r²SCAN with HSE06 band edges run on crystalline Ta3Tc on a ZrO2 substrate, with 2 interfacial O atoms per nm² (remark: a learned potential made the glass; doubtful) finished: p-SBH = 3.902 eV
r²SCAN+rVV10 with HSE06 band edges run on Cu3Au(111)–1L-PbI2 interface (remark: this method failed a lab check: a barrier's change between two contacts, against spectra) finished: p-SBH = 2.604 eV
r²SCAN with hybrid band edges run on amorphous Nb0.6P0.4O2.5 on 4H-SiC (remark: a learned potential made the glass) finished: hole barrier height = 1.999 eV
r²SCAN with hybrid band edges run on SiN0.36O1.45/4H-SiC (remark: a learned potential made the glass) finished: hole barrier height = 1.76 eV
r²SCAN with HSE06 band edges run on crystalline Mo3Ta on a ZrO2 substrate, with 7 interfacial O atoms per nm² (remark: a learned potential made the glass; doubtful) finished: p-SBH = 3.88 eV
r²SCAN with HSE06 band edges run on crystalline Mo3ScN4 on a HfO2 substrate, with 2 interfacial O atoms per nm² (remark: a learned potential made the glass; doubtful) finished: p-SBH = 3.699 eV
r²SCAN with HSE06 band edges run on AgAl on a ZrO2 substrate (remark: a learned potential made the glass; doubtful) finished: p-SBH = 4.211 eV
r²SCAN with HSE06 band edges run on largely disordered LaW on amorphous HfO2 with 4.5 O/nm² between them (remark: a learned potential made the glass; doubtful) finished: p-SBH = 4.632 eV